First-principles data

With DFT-LDA, we obtain for ordered Ga₁.₅Al₄.₅O₈N [P1, no. 1] (far pair) a total magnetic moment per cell of 2 Bohr magnetons and a maximum local spin moment of 0.891 Bohr magnetons.